Calculated properties

two-atom system of uncharged B and Nb in free space, lowest electronic state found, head-on collision, by centre-of-mass energy by scalar-relativistic ωB97M-V (remark: not checked against measurements) -> minimum approach distance at an energy of 1000 eV 0.3775 Å, minimum approach distance at an energy of 3000 eV 0.2332 Å
an isolated pair of neutral B and Na atoms, lowest electronic state found, head-on collision, by centre-of-mass energy by scalar-relativistic CCSD(T) (remark: not checked against measurements) -> minimum approach distance at an energy of 1 eV 1.754 Å, minimum approach distance at an energy of 3 eV 1.524 Å, minimum approach distance at an energy of 10 eV 1.167 Å, minimum approach distance at an energy of 30 eV 0.853 Å, minimum approach distance at an energy of 100 eV 0.603 Å, minimum approach distance at an energy of 300 eV 0.4166 Å
two-atom system of uncharged Co and Ge in free space, lowest electronic state found, head-on collision, by centre-of-mass energy by scalar-relativistic LDA (remark: not checked against measurements) -> minimum approach distance at an energy of 1 eV 1.573 Å, minimum approach distance at an energy of 3 eV 1.516 Å, minimum approach distance at an energy of 10 eV 1.385 Å, minimum approach distance at an energy of 30 eV 1.207 Å, minimum approach distance at an energy of 100 eV 0.985 Å, minimum approach distance at an energy of 300 eV 0.771 Å
two-atom system of uncharged Nb and Bi in free space, lowest electronic state found, head-on collision, by centre-of-mass energy by scalar-relativistic MP2 (remark: not checked against measurements) -> minimum approach distance at an energy of 300 eV 1.000 Å, minimum approach distance at an energy of 1000 eV 0.747 Å, minimum approach distance at an energy of 3000 eV 0.544 Å
an isolated pair of neutral C and S atoms, lowest electronic state found, head-on collision, by centre-of-mass energy by scalar-relativistic r2SCAN (remark: not checked against measurements) -> minimum approach distance at an energy of 1 eV 1.156 Å, minimum approach distance at an energy of 3 eV 1.127 Å, minimum approach distance at an energy of 10 eV 1.050 Å, minimum approach distance at an energy of 30 eV 0.923 Å, minimum approach distance at an energy of 100 eV 0.712 Å, minimum approach distance at an energy of 300 eV 0.4827 Å
two-atom system of uncharged Ar and Mn in free space, lowest electronic state found, head-on collision, by centre-of-mass energy by scalar-relativistic Hartree-Fock (remark: not checked against measurements) -> minimum approach distance at an energy of 1 eV 2.506 Å, minimum approach distance at an energy of 3 eV 2.017 Å, minimum approach distance at an energy of 10 eV 1.618 Å, minimum approach distance at an energy of 30 eV 1.286 Å, minimum approach distance at an energy of 100 eV 0.943 Å, minimum approach distance at an energy of 300 eV 0.704 Å
two-atom system of uncharged Sn and Au in free space, lowest electronic state found, head-on collision, by centre-of-mass energy by scalar-relativistic LDA (remark: not checked against measurements) -> minimum approach distance at an energy of 1000 eV 0.761 Å, minimum approach distance at an energy of 3000 eV 0.560 Å
two-atom system of uncharged Be and Tl in free space, lowest electronic state found, head-on collision, by centre-of-mass energy by scalar-relativistic ωB97M-V (remark: not checked against measurements) -> minimum approach distance at an energy of 1000 eV 0.4035 Å, minimum approach distance at an energy of 3000 eV 0.2579 Å
two-atom system of uncharged Cr and Lu in free space, lowest electronic state found, head-on collision, by centre-of-mass energy by scalar-relativistic MP2 (remark: not checked against measurements; far from CCSD(T), as second order isn't enough) -> minimum approach distance at an energy of 30 eV 1.247 Å
an isolated pair of neutral Si and S atoms, lowest electronic state found, head-on collision, by centre-of-mass energy by scalar-relativistic ωB97M-V (remark: not checked against measurements) -> minimum approach distance at an energy of 1 eV 1.461 Å, minimum approach distance at an energy of 3 eV 1.421 Å, minimum approach distance at an energy of 10 eV 1.320 Å, minimum approach distance at an energy of 30 eV 1.151 Å, minimum approach distance at an energy of 100 eV 0.874 Å, minimum approach distance at an energy of 300 eV 0.625 Å
two-atom system of uncharged Te and Ta in free space, lowest electronic state found, head-on collision, by centre-of-mass energy by scalar-relativistic r2SCAN (remark: not checked against measurements) -> minimum approach distance at an energy of 300 eV 0.995 Å, minimum approach distance at an energy of 1000 eV 0.744 Å, minimum approach distance at an energy of 3000 eV 0.548 Å
two-atom system of uncharged Pd and Cs in free space, lowest electronic state found, head-on collision, by centre-of-mass energy by scalar-relativistic Hartree-Fock (remark: not checked against measurements) -> minimum approach distance at an energy of 1 eV 2.226 Å, minimum approach distance at an energy of 3 eV 2.005 Å, minimum approach distance at an energy of 10 eV 1.750 Å, minimum approach distance at an energy of 30 eV 1.505 Å, minimum approach distance at an energy of 100 eV 1.231 Å, minimum approach distance at an energy of 300 eV 0.991 Å
two-atom system of uncharged Cl and Se in free space, lowest electronic state found, head-on collision, by centre-of-mass energy by scalar-relativistic PBE0 (remark: not checked against measurements) -> minimum approach distance at an energy of 1 eV 1.674 Å, minimum approach distance at an energy of 3 eV 1.607 Å, minimum approach distance at an energy of 10 eV 1.463 Å, minimum approach distance at an energy of 30 eV 1.271 Å, minimum approach distance at an energy of 100 eV 1.009 Å, minimum approach distance at an energy of 300 eV 0.748 Å
two-atom system of uncharged C and Rb in free space, lowest electronic state found, head-on collision, by centre-of-mass energy by scalar-relativistic LDA (remark: not checked against measurements) -> minimum approach distance at an energy of 1000 eV 0.3891 Å, minimum approach distance at an energy of 3000 eV 0.2413 Å
two-atom system of uncharged B and S in free space, lowest electronic state found, head-on collision, by centre-of-mass energy by scalar-relativistic ωB97M-V (remark: not checked against measurements) -> minimum approach distance at an energy of 1000 eV 0.2831 Å, minimum approach distance at an energy of 3000 eV 0.1562 Å
an isolated pair of neutral Be and Hg atoms, lowest electronic state found, head-on collision, by centre-of-mass energy by scalar-relativistic CCSD(T) (remark: not checked against measurements) -> minimum approach distance at an energy of 1000 eV 0.4007 Å, minimum approach distance at an energy of 3000 eV 0.2561 Å
two-atom system of uncharged Ne and Cl in free space, lowest electronic state found, head-on collision, by centre-of-mass energy by scalar-relativistic Hartree-Fock (remark: not checked against measurements) -> minimum approach distance at an energy of 1000 eV 0.3675 Å, minimum approach distance at an energy of 3000 eV 0.2253 Å
two-atom system of uncharged Rh and Ba in free space, lowest electronic state found, head-on collision, by centre-of-mass energy by scalar-relativistic CCSD(T) (remark: not checked against measurements) -> minimum approach distance at an energy of 3 eV 1.753 Å, minimum approach distance at an energy of 10 eV 1.625 Å, minimum approach distance at an energy of 30 eV 1.445 Å, minimum approach distance at an energy of 100 eV 1.207 Å, minimum approach distance at an energy of 300 eV 0.978 Å
an isolated pair of neutral Mn and Ga atoms, lowest electronic state found, head-on collision, by centre-of-mass energy by scalar-relativistic r2SCAN (remark: not checked against measurements) -> minimum approach distance at an energy of 1000 eV 0.532 Å, minimum approach distance at an energy of 3000 eV 0.3777 Å
two-atom system of uncharged He and Sr in free space, lowest electronic state found, head-on collision, by centre-of-mass energy by scalar-relativistic Hartree-Fock (remark: not checked against measurements) -> minimum approach distance at an energy of 1 eV 2.052 Å, minimum approach distance at an energy of 3 eV 1.647 Å, minimum approach distance at an energy of 10 eV 1.287 Å, minimum approach distance at an energy of 30 eV 0.960 Å, minimum approach distance at an energy of 100 eV 0.649 Å, minimum approach distance at an energy of 300 eV 0.4374 Å
an isolated pair of neutral Br and Ba atoms, lowest electronic state found, head-on collision, by centre-of-mass energy by scalar-relativistic CCSD(T) (remark: not checked against measurements) -> minimum approach distance at an energy of 1 eV 2.123 Å, minimum approach distance at an energy of 3 eV 2.037 Å, minimum approach distance at an energy of 10 eV 1.845 Å, minimum approach distance at an energy of 30 eV 1.584 Å, minimum approach distance at an energy of 100 eV 1.251 Å, minimum approach distance at an energy of 300 eV 0.953 Å
an isolated pair of neutral Li and Nb atoms, lowest electronic state found, head-on collision, by centre-of-mass energy by scalar-relativistic CCSD(T) (remark: not checked against measurements) -> minimum approach distance at an energy of 1000 eV 0.3138 Å, minimum approach distance at an energy of 3000 eV 0.1803 Å
an isolated pair of neutral Mn and Au atoms, lowest electronic state found, head-on collision, by centre-of-mass energy by scalar-relativistic LDA (remark: not checked against measurements) -> minimum approach distance at an energy of 1000 eV 0.648 Å, minimum approach distance at an energy of 3000 eV 0.4693 Å
two-atom system of uncharged Ti and Ta in free space, lowest electronic state found, head-on collision, by centre-of-mass energy by scalar-relativistic Hartree-Fock (remark: not checked against measurements) -> minimum approach distance at an energy of 300 eV 0.841 Å, minimum approach distance at an energy of 1000 eV 0.619 Å, minimum approach distance at an energy of 3000 eV 0.4428 Å
two-atom system of uncharged Ge and Cs in free space, lowest electronic state found, head-on collision, by centre-of-mass energy by scalar-relativistic r2SCAN (remark: not checked against measurements) -> minimum approach distance at an energy of 1000 eV 0.666 Å, minimum approach distance at an energy of 3000 eV 0.4705 Å
B + B system (two neutral atoms in free space), lowest electronic state found, head-on collision, by centre-of-mass energy by scalar-relativistic MP2 (remark: not checked against measurements) -> minimum approach distance at an energy of 1 eV 1.148 Å, minimum approach distance at an energy of 3 eV 1.091 Å, minimum approach distance at an energy of 10 eV 0.957 Å, minimum approach distance at an energy of 30 eV 0.731 Å, minimum approach distance at an energy of 100 eV 0.4665 Å, minimum approach distance at an energy of 300 eV 0.2989 Å
two-atom system of uncharged Li and Cd in free space, lowest electronic state found, head-on collision, by centre-of-mass energy by scalar-relativistic LDA (remark: not checked against measurements) -> minimum approach distance at an energy of 1 eV 1.944 Å, minimum approach distance at an energy of 3 eV 1.652 Å, minimum approach distance at an energy of 10 eV 1.294 Å, minimum approach distance at an energy of 30 eV 1.007 Å, minimum approach distance at an energy of 100 eV 0.736 Å, minimum approach distance at an energy of 300 eV 0.512 Å
two-atom system of uncharged Tc and Ag in free space, lowest electronic state found, head-on collision, by centre-of-mass energy by scalar-relativistic Hartree-Fock (remark: not checked against measurements) -> minimum approach distance at an energy of 1000 eV 0.696 Å, minimum approach distance at an energy of 3000 eV 0.4951 Å
two-atom system of uncharged Ca and Hf in free space, lowest electronic state found, head-on collision, by centre-of-mass energy by scalar-relativistic ωB97M-V (remark: not checked against measurements; lacks spin-orbit coupling, which matters here) -> minimum approach distance at an energy of 1 eV 2.419 Å, minimum approach distance at an energy of 3 eV 2.028 Å, minimum approach distance at an energy of 10 eV 1.678 Å, minimum approach distance at an energy of 30 eV 1.386 Å, minimum approach distance at an energy of 100 eV 1.083 Å
two-atom system of uncharged He and Y in free space, lowest electronic state found, head-on collision, by centre-of-mass energy by scalar-relativistic LDA (remark: not checked against measurements) -> minimum approach distance at an energy of 1 eV 1.719 Å, minimum approach distance at an energy of 3 eV 1.477 Å, minimum approach distance at an energy of 10 eV 1.198 Å, minimum approach distance at an energy of 30 eV 0.923 Å, minimum approach distance at an energy of 100 eV 0.643 Å, minimum approach distance at an energy of 300 eV 0.4379 Å
an isolated pair of neutral Mg and Y atoms, lowest electronic state found, head-on collision, by centre-of-mass energy by scalar-relativistic MP2 (remark: not checked against measurements) -> minimum approach distance at an energy of 30 eV 1.338 Å, minimum approach distance at an energy of 100 eV 0.996 Å, minimum approach distance at an energy of 300 eV 0.718 Å, minimum approach distance at an energy of 1000 eV 0.4956 Å, minimum approach distance at an energy of 3000 eV 0.3231 Å
two-atom system of uncharged N and Hf in free space, lowest electronic state found, head-on collision, by centre-of-mass energy by scalar-relativistic CCSD(T) (remark: not checked against measurements; lacks spin-orbit coupling, which matters here) -> minimum approach distance at an energy of 1 eV 1.337 Å, minimum approach distance at an energy of 3 eV 1.297 Å, minimum approach distance at an energy of 10 eV 1.198 Å, minimum approach distance at an energy of 30 eV 1.048 Å